First-principles data

Q: What does PW6B95-D3(BJ)//ωB97X-D3(BJ) give for the gas-phase proton-transfer reaction Ta(CH3)3Cl2 + CH3SH → Ta(CH3S)(CH3)3Cl + HCl (remark: the same calculation in ωB97M-V missed its lab check on transition metals' reaction enthalpies)?
A: The reaction enthalpy at 298 K is 60.7 kJ/mol.

Task: estimate the ωB97M-V//ωB97X-D3(BJ) result for the gas-phase oxidative addition Ir(MeCp) + SiHCl3 → IrH(SiCl3)(MeCp) (remark: this method missed its lab check on transition metals' reaction enthalpies; strong spin-orbit coupling is left out; an atom bridges the metal and another atom in the product).
Answer: reaction enthalpy at 298 K -360.6 kJ/mol, Gibbs energy of reaction at 100 °C and 1 bar -288.3 kJ/mol, Gibbs energy of reaction at 200 °C and 1 bar -268.1 kJ/mol, Gibbs energy of reaction at 300 °C and 1 bar -247.8 kJ/mol and Gibbs energy of reaction at 400 °C and 1 bar -227.6 kJ/mol

Q: What does PW6B95-D3(BJ)//ωB97X-D3(BJ) give for the bimolecular gas-phase exchange HfF4 + Ga(CH3)3 → Hf(CH3)F3 + Ga(CH3)2F (remark: not checked against measurements)?
A: The reaction enthalpy at 298 K is 78.7 kJ/mol.

Task: estimate the CCSD(T)//ωB97X-D3(BJ) result for the gas-phase proton-transfer reaction SiI(OCH3)3 + HI → SiI2(OCH3)2 + CH3OH.
Answer: reaction enthalpy at 298 K 43.3 kJ/mol

Q: What does r2SCAN-D4//ωB97X-D3(BJ) give for the gas-phase abstraction Rh(EtCp)(CO)2 + O → Rh(cyclo[C(CHCH3)CHCHCHCH])(CO)2 + OH (remark: the same calculation in ωB97M-V missed its lab check on transition metals' reaction enthalpies)?
A: The reaction enthalpy at 298 K is -93.2 kJ/mol.

Q: What does PBE0-D3(BJ)//ωB97X-D3(BJ) give for the gas-phase oxidative addition of GeH4 to Pt(CH2CHCH2)2 to form PtH(CH2CHCH2)2(GeH3) (remark: the same calculation in ωB97M-V missed its lab check on transition metals' reaction enthalpies)?
A: The reaction enthalpy at 298 K is -16.9 kJ/mol.

Q: What does CCSD(T)//ωB97X-D3(BJ) give for the protolytic cleavage of a ligand from Ga(CH3)3 by (CH3)3CNH2 yielding Ga((CH3)3CNH)(CH3)2 and CH4 in the gas phase?
A: The reaction enthalpy at 298 K is -71.6 kJ/mol.

Q: What does ωB97M-V//ωB97X-D3(BJ) give for the gas-phase addition Ta((CH3)3CN)(N(CH3)2)3 + BCl3 → Ta(BCl2NC(CH3)3)(N(CH3)2)3Cl (remark: not checked against measurements; a species has a lower, rearranged form)?
A: The reaction enthalpy at 298 K is -182.1 kJ/mol, the Gibbs energy of reaction at 100 °C and 1 bar is -106.0 kJ/mol, the Gibbs energy of reaction at 200 °C and 1 bar is -86.0 kJ/mol, the Gibbs energy of reaction at 300 °C and 1 bar is -66.4 kJ/mol and the Gibbs energy of reaction at 400 °C and 1 bar is -47.0 kJ/mol.

Task: estimate the r2SCAN-D4//ωB97X-D3(BJ) result for the gas-phase protolysis Pt(CH3)3Cp + HCOOH → Pt(HCOO)(CH3)3 + CpH (remark: the same calculation in ωB97M-V missed its lab check on transition metals' reaction enthalpies).
Answer: reaction enthalpy at 298 K 33.5 kJ/mol

Task: estimate the CCSD(T)//ωB97X-D3(BJ) result for the gas-phase proton-transfer reaction SiF(OCH3)3 + CH3OH → Si(OCH3)4 + HF.
Answer: reaction enthalpy at 298 K 35.0 kJ/mol

Task: estimate the ωB97M-V//ωB97X-D3(BJ) result for the gas-phase abstraction Al(CH3CH(CH3)O)(CH3)2 + Br → Al(CH3CH(CH3)O)(CH2)(CH3) + HBr.
Answer: reaction enthalpy at 298 K 56.3 kJ/mol, Gibbs energy of reaction at 100 °C and 1 bar 48.3 kJ/mol, Gibbs energy of reaction at 200 °C and 1 bar 45.6 kJ/mol, Gibbs energy of reaction at 300 °C and 1 bar 42.8 kJ/mol and Gibbs energy of reaction at 400 °C and 1 bar 39.9 kJ/mol

Task: estimate the PW6B95-D3(BJ)//ωB97X-D3(BJ) result for the formation of Nb(SiF2CH3)(CH3)2Cl2 from Nb(CH3)3Cl2 and SiF2 via gas-phase insertion (remark: the same calculation in ωB97M-V missed its lab check on transition metals' reaction enthalpies).
Answer: reaction enthalpy at 298 K -162.2 kJ/mol

Q: What does ωB97M-V//ωB97X-D3(BJ) give for the bimolecular gas-phase exchange SiH3Br + AlH3 → SiH4 + AlH2Br (remark: not checked against measurements)?
A: The reaction enthalpy at 298 K is -77.7 kJ/mol, the Gibbs energy of reaction at 100 °C and 1 bar is -77.5 kJ/mol, the Gibbs energy of reaction at 200 °C and 1 bar is -77.4 kJ/mol, the Gibbs energy of reaction at 300 °C and 1 bar is -77.3 kJ/mol and the Gibbs energy of reaction at 400 °C and 1 bar is -77.2 kJ/mol.

Task: estimate the r2SCAN-D4//ωB97X-D3(BJ) result for the gas-phase proton-transfer reaction SiH(CH3)3 + CH3CH2OH → SiH(CH3)2(OCH2CH3) + CH4.
Answer: reaction enthalpy at 298 K -109.0 kJ/mol

Task: estimate the ωB97M-V//ωB97X-D3(BJ) result for the bimolecular gas-phase exchange NiCl2 + In(CH3)3 → Ni(CH3)Cl + In(CH3)2Cl (remark: not checked against measurements).
Answer: reaction enthalpy at 298 K -4.4 kJ/mol, Gibbs energy of reaction at 100 °C and 1 bar -10.4 kJ/mol, Gibbs energy of reaction at 200 °C and 1 bar -12.3 kJ/mol, Gibbs energy of reaction at 300 °C and 1 bar -14.2 kJ/mol and Gibbs energy of reaction at 400 °C and 1 bar -16.1 kJ/mol

Q: What does ωB97M-V//PBE0-D3(BJ) give for the gas-phase reaction CH3CH2NCH2 → C2H5 + CH2N?
A: The reaction enthalpy at 298 K is 304.5 kJ/mol.

Task: estimate the r2SCAN-D4//ωB97X-D3(BJ) result for the bimolecular gas-phase exchange HfF4 + SiCl(CH3)3 → HfClF3 + SiF(CH3)3 (remark: not checked against measurements).
Answer: reaction enthalpy at 298 K -18.9 kJ/mol

Task: estimate the PW6B95-D3(BJ)//ωB97X-D3(BJ) result for the gas-phase proton-transfer reaction Ta(NH2)F4 + NH3 → Ta(NH2)2F3 + HF (remark: the same calculation in ωB97M-V missed its lab check on transition metals' reaction enthalpies).
Answer: reaction enthalpy at 298 K 75.0 kJ/mol

Q: What does PW6B95-D3(BJ)//ωB97X-D3(BJ) give for the gas-phase protolysis Sc(Me-amd)Cp2 + CH3OH → Sc(Me-amd)(CH3O)Cp + CpH (Me-amd: N,N'-dimethylacetamidinate) (remark: the same calculation in ωB97M-V missed its lab check on transition metals' reaction enthalpies)?
A: The reaction enthalpy at 298 K is 27.7 kJ/mol.

Q: What does PBE0-D3(BJ)//ωB97X-D3(BJ) give for the gas-phase addition W((CH3)3CN)2(N(CH3)2)2 + SiH2Cl2 → W(SiH2ClNC(CH3)3)((CH3)3CN)(N(CH3)2)2Cl (remark: not checked against measurements)?
A: The reaction enthalpy at 298 K is -62.7 kJ/mol.

Q: What does ωB97M-V//ωB97X-D3(BJ) give for the gas-phase proton-transfer reaction Al(CH3O)2(CH3) + CH3OH → Al(CH3O)3 + CH4?
A: The reaction enthalpy at 298 K is -125.4 kJ/mol, the Gibbs energy of reaction at 100 °C and 1 bar is -111.3 kJ/mol, the Gibbs energy of reaction at 200 °C and 1 bar is -106.9 kJ/mol, the Gibbs energy of reaction at 300 °C and 1 bar is -102.4 kJ/mol and the Gibbs energy of reaction at 400 °C and 1 bar is -97.6 kJ/mol.

Task: estimate the PW6B95-D3(BJ)//ωB97X-D3(BJ) result for the gas-phase abstraction IrF6 + GeH3 → IrF5 + GeH3F (remark: the same calculation in ωB97M-V missed its lab check on transition metals' reaction enthalpies; a ground state's spin is unsure; strong spin-orbit coupling is left out).
Answer: reaction enthalpy at 298 K -209.4 kJ/mol

Task: estimate the PW6B95-D3(BJ)//ωB97X-D3(BJ) result for the formation of Ru(SiCl2F)F4 from RuF5 and SiCl2 via gas-phase insertion (remark: the same calculation in ωB97M-V missed its lab check on transition metals' reaction enthalpies; a species has a lower, rearranged form).
Answer: reaction enthalpy at 298 K -422.5 kJ/mol

Task: estimate the PW6B95-D3(BJ)//ωB97X-D3(BJ) result for the gas-phase protolysis Ir(acac)(cod) + CH3CH(CH3)OH → Ir(CH3CH(CH3)O)(cod) + Hacac (Hacac: acetylacetone (enol), acac: acetylacetonate, cod: 1,5-cyclooctadiene) (remark: the same calculation in ωB97M-V missed its lab check on transition metals' reaction enthalpies).
Answer: reaction enthalpy at 298 K 132.4 kJ/mol

Q: What does PW6B95-D3(BJ)//ωB97X-D3(BJ) give for the gas-phase reaction MoCp2 + Si(OH)(OSiH3)3 → MoH(OSi(OSiH3)3)Cp2 (second reactant: a molecular model of a lone silanol; surface modeled: silica) (remark: not checked against measurements)?
A: The reaction enthalpy at 298 K is -138.2 kJ/mol.

Task: estimate the r2SCAN-D4//ωB97X-D3(BJ) result for the gas-phase ligand exchange HfH3Cl + AlH3 → HfH4 + AlH2Cl (remark: not checked against measurements).
Answer: reaction enthalpy at 298 K 62.8 kJ/mol

Q: What does PW6B95-D3(BJ)//ωB97X-D3(BJ) give for the protolytic cleavage of a ligand from Al(CH3)2Cl by CH3CH(CH3)OH yielding Al(CH3CH(CH3)O)(CH3)Cl and CH4 in the gas phase?
A: The reaction enthalpy at 298 K is -143.3 kJ/mol.

Q: What does r2SCAN-D4//ωB97X-D3(BJ) give for the bimolecular gas-phase exchange HfH2Cl2 + BH3 → HfH3Cl + BH2Cl (remark: not checked against measurements)?
A: The reaction enthalpy at 298 K is 121.8 kJ/mol.

Task: estimate the ωB97M-V//ωB97X-D3(BJ) result for the vapor-phase conversion of SiH(CH3)3 and NH2 into SiH(CH2)(CH3)2 and NH3 by an abstraction mechanism.
Answer: reaction enthalpy at 298 K -23.0 kJ/mol, Gibbs energy of reaction at 100 °C and 1 bar -28.8 kJ/mol, Gibbs energy of reaction at 200 °C and 1 bar -30.2 kJ/mol, Gibbs energy of reaction at 300 °C and 1 bar -31.5 kJ/mol and Gibbs energy of reaction at 400 °C and 1 bar -32.8 kJ/mol

Task: estimate the ωB97M-V//ωB97X-D3(BJ) result for the gas-phase proton-transfer reaction BCl(OH)2 + H2O → B(OH)3 + HCl.
Answer: reaction enthalpy at 298 K -42.7 kJ/mol, Gibbs energy of reaction at 100 °C and 1 bar -37.6 kJ/mol, Gibbs energy of reaction at 200 °C and 1 bar -36.3 kJ/mol, Gibbs energy of reaction at 300 °C and 1 bar -35.0 kJ/mol and Gibbs energy of reaction at 400 °C and 1 bar -33.7 kJ/mol

Task: estimate the ωB97M-V//ωB97X-D3(BJ) result for the gas-phase ligand exchange MoH2(EtCp)2 + Al(CH3)3 → MoH(EtCp)2(CH3) + AlH(CH3)2 (remark: not checked against measurements).
Answer: reaction enthalpy at 298 K 82.4 kJ/mol, Gibbs energy of reaction at 100 °C and 1 bar 86.0 kJ/mol, Gibbs energy of reaction at 200 °C and 1 bar 86.6 kJ/mol, Gibbs energy of reaction at 300 °C and 1 bar 87.1 kJ/mol and Gibbs energy of reaction at 400 °C and 1 bar 87.6 kJ/mol

Q: What does CCSD(T)//ωB97X-D3(BJ) give for the formation of SiHCl2SiCl3 from SiCl4 and SiHCl via gas-phase insertion?
A: The reaction enthalpy at 298 K is -186.3 kJ/mol.